α-Ga2O3 (R-3c) with W/(W+Ga) = 3.12% (1.3×10²¹ cm⁻³), periodic array of neutral dopants, at the undoped r2SCAN lattice, site symmetry 3, no spin-orbit coupling
functional: TASK on r2SCAN geometries
remark: not checked against measurements
W character of the CBM: 0.7 %
CB edge exchange splitting (minority spin minus majority spin): 0.053 eV